First-principles data

InGaZnO4 with an amorphous structure, Zn atom (bonded to 4 O; 3.44 Å from the defect) at interstitial H (charge -1; as H on metal; nearest metals Zn at 1.6 Å, Zn at 1.7 Å, Zn at 3.0 Å, Ga at 3.1 Å and Zn at 3.2 Å) | LAK on r2SCAN geometries (remark: such values missed their lab check; a learned potential made the glass; usually not the lowest form at this charge) | ⁶⁷Zn NMR quadrupolar coupling parameter C_Q: -19.5 MHz